Compound & Case & Method & Remark & 0/-1 transition energy above the valence-band top of single-layer WSe$_{2}$ [eV] \\
\hline
Se vacancy near the interface of amorphous HfO2 on monolayer WSe2 & in monolayer WSe$_{2}$, 1.6 Å from interface 2, coordinated by 3 W & r²SCAN+rVV10 & one site in one model; the same calculation in HSE06 missed its lab check & 1.03 \\